Calculated properties

Crystal; System; Theory; Remark; BE(Zn 2p3/2) relative to E_vac of the surface prior to adsorption (single-line experimental calibration) [eV]
hydroxylated wurtzite ZnO(0001), with 5.6 bridging OH per nm²; "surface Zn atom (bonded to 3 O, and to N of the adsorbate; 1.2 Å below the adsorbate-free surface's top heavy atom) beside intact adsorbed SiMe3(NMe2), coverage 0.92 per nm²"; HSE06 ΔSCF on r2SCAN+rVV10 geometries; "its lab check passed, but had no case like this; the slab has an unscreened polarization field; the slab's own field lowers the top's lines by roughly 0.2 eV against the substrate's; its calibration, in a metal, may not carry over; a bond of the surface opens"; 1024.88